1. Pb3Ga2O6 (I4/mmm): HSE06 hybrid DFT computed minimum direct band gap 2.545 eV